Simulation summary

[r²SCAN] monoclinic Pb2HgSnTeSe3 [Pm]: theoretical density = 7.773 g/cm3, ⟨dNN⟩ = 2.892 Å, unit-cell edge length a = 7.640 Å, unit-cell parameter b = 4.298 Å, unit-cell parameter c = 7.707 Å, conventional unit-cell parameter β = 112.0 °
[r²SCAN] Ca2Al3GaB4O14 [R3]: theoretical density = 2.598 g/cm3, ⟨dNN⟩ = 1.537 Å, unit-cell edge length a = 4.843 Å, unit-cell parameter c = 47.02 Å, average nearest-neighbor distance around Al (CN = 4) = 1.754 Å, average nearest-neighbor distance around Ga (CN = 4) = 1.837 Å
[r²SCAN] monoclinic Zr3NbFe4P4 [Pm]: theoretical density = 7.323 g/cm3, ⟨dNN⟩ = 2.387 Å, unit-cell edge length a = 6.259 Å, unit-cell parameter b = 3.703 Å, unit-cell parameter c = 6.983 Å, conventional unit-cell parameter β = 90.18 °
[r²SCAN] Ta2IrRu5Si4 [I4/mmm]: theoretical density = 11.99 g/cm3, ⟨dNN⟩ = 2.527 Å, unit-cell edge length a = 4.106 Å, unit-cell parameter c = 19.26 Å, average nearest-neighbor distance around Ru (CN = 13) = 2.727 Å, average nearest-neighbor distance around Ir (CN = 13) = 2.700 Å